compound & system & functional & remark & result \\
\hline
free-standing (001) slab of monoclinic (P21/c) HfO2 with 2 cation layers & relaxed in-plane lattice parameters, as-cut surface areas, clean surfaces & one-shot HSE06 on r2SCAN+rVV10 orbitals and geometries & not checked against measurements; the film left that phase as it relaxed, and what it became depends on the search; the k-mesh can miss a band edge & ionisation energy (mean of both faces) 9.54 eV; electron affinity (mean of both faces) 2.63 eV; calculated band gap (counting any surface states) 6.90 eV \\
free-standing (111) slab of polar orthorhombic (Pca21) Hf0.5Zr0.5O2 with 5 cation layers & polar along c, Hf and Zr ordered in alternate layers, after adsorption of 4 H2O on each face of the 45 Å² cell & r2SCAN+rVV10 & not checked against measurements; some molecules are loosely bound and turn easily; sensitive to the arrangement of H; the k-mesh can miss a band edge & ionisation energy (polarization's positive face) 4.59 eV; ionisation energy (polarization's negative face) 6.04 eV; electron affinity (polarization's positive face) 1.09 eV; electron affinity (polarization's negative face) 2.54 eV; calculated band gap (counting any surface states) 3.50 eV \\
a free-standing (011) film of 8 cation layers cut from polar orthorhombic (Pca21) ZrO2 & polar axis c, with 2 × (OH⁻ added on the positive face and H⁺ added on the negative face) per 38 Å² cell & one-shot HSE06 on r2SCAN+rVV10 orbitals and geometries & not checked against measurements; sensitive to the arrangement of H; the k-mesh can miss a band edge & ionisation energy (polarization's positive face) 6.55 eV; ionisation energy (polarization's negative face) 5.99 eV; electron affinity (polarization's positive face) 1.63 eV; electron affinity (polarization's negative face) 1.07 eV; calculated band gap (counting any surface states) 4.92 eV \\